First-principles data

cubic calcium fluoride (CaF₂) [Fm3̄m], fluorite structure, (111)[112̄] shear, other stress components relaxed
functional: r²SCAN
length of the most stretched Ca–F bond at 0% shear strain: 2.353 angstrom
length of the most stretched Ca–F bond at 1.4% shear strain: 2.364 angstrom
length of the most stretched Ca–F bond at 3.5% shear strain: 2.381 angstrom
length of the most stretched Ca–F bond at 7% shear strain: 2.411 angstrom
length of the most stretched Ca–F bond at 10.5% shear strain: 2.445 angstrom
length of the most stretched Ca–F bond at 14% shear strain: 2.484 angstrom